Q: What does MGGAC give for HfVP (P-62m)?
A: The net magnetic moment is 0.5 μB per atom.

Task: estimate the PBEsol result for InAlSe2 (Pnma).
Answer: transverse speed of sound in a polycrystal 1.589 km/s and elastic Debye temperature 176.8 K